First-principles data

When Zr2BaSrO6 (space group #123) is calculated with DFT-PBEsol, the V/N is 14 Å³ per atom.
When MoWSe2S2 (space group #156) (4 + 4 superlattice) is calculated with r2SCAN+rVV10, the G_VRH is 38.96 GPa, the Young's modulus E in the Hill approximation is 94.49 GPa and the Poisson's ratio from the Hill-averaged bulk and shear moduli is 0.213.
When AgRbMg2F6 (space group #123) (1 + 1 superlattice) is calculated with DFT-PBEsol, the hole effective mass (harmonic mean over directions) is 3.073 mₑ.
When NbTaZr2C2N2 (space group #7) (2 + 2 superlattice) is calculated with DFT-PBEsol, the V/N is 11 Å³ per atom.
We ran DFT (LDA) on a nanosheet of BSb (two layers, parallel, Sb over Sb) (remark: doubtful) and found that its E_vac − EF is 4.5 eV.
We ran PBEsol+D3 on Mg4S2TeSe (space group #160) (2 + 2 superlattice) and found that its conduction-band effective mass is 0.22 mₑ.
We ran revPBE on a sheet of InGaSeTe and found that its theoretical smallest direct gap is 0.499 eV.
We ran DFT-PBEsol on GaSbAl2N2As2 (space group #156) (1 + 1 superlattice) and found that its formation enthalpy is -0.1 eV/atom.
When a sheet of VTeSe is calculated with vdW-DF (remark: doubtful), the IP is 4.9 eV.
We ran DFT (LDA) on Sn2Pb2SeSTe2 (space group #123) (1 + 1 superlattice) and found that its ρ is 7.348 g/cm³, its ⟨dNN⟩ is 3.026 Å, its cell length a is 4.337 Å, its unit-cell parameter c is 12.23 Å, its average distance d_avg from Se to the 6 nearest atoms is 3.093 Å and its average distance d_avg from S to the 6 nearest atoms is 3.035 Å.
When TaWMo2P4 (space group Pmm2) is calculated with DFT-r2SCAN, the cell length a is 3.250 Å, the b-axis lattice constant is 6.443 Å, the unit-cell parameter c is 5.645 Å, the ρ is 9.561 g/cm³, the ⟨dNN⟩ is 2.464 Å and the average distance d_avg from P to the 6 nearest atoms is 2.475 Å.
We ran DFT-r2SCAN on BiLi2SbS4 (space group #123) (1 + 1 superlattice) and found that its theoretical energy band gap is 0.0 eV.